Simulation summary

We ran PET-MAD-S 1.6+D3(BJ) (machine-learned potential) on GePbC$_2$ (space group P$\bar{4}$m2, #115) (remark: without LO-TO splitting) and found that its highest Γ-point phonon frequency is 607 cm-1.

In experiments on Pd (Fm-3m), the resistivity is 10.8 μΩ cm (fcc, 273 K). We ran DFT (r2SCAN) on Pd and found that its resistivity ρ at 300 K is 10 uOhm cm.

We ran DFT (PBE) on Li (space group Im$\bar{3}$m, #229) (initial space group I$\bar{4}$3d) and found that its density of states N(E) averaged over approximately E$_F$ ± 0.4 eV is 0.474 states/eV per atom and its E − E$_{bcc}$ is 0.00 meV atom⁻¹.

As measured, LiCl (Fm-3m) has a density of 2.068 g/cm³ (single crystal, 295 K) and a = 5.14 Å (rock-salt, 323 K, salt in PDMS foam, dry N2, partly dehydrated, in situ XRD). We ran DFT (PBEsol) on rock-salt LiCl (space group Fm-3m) and found that its ρ is 2.169 g/cm^3, its mean nearest-neighbour (NN) spacing is 2.532 Å, its a-axis lattice constant is 5.064 Å and its average of the 6 shortest interatomic distances from the Li site is 2.532 Å.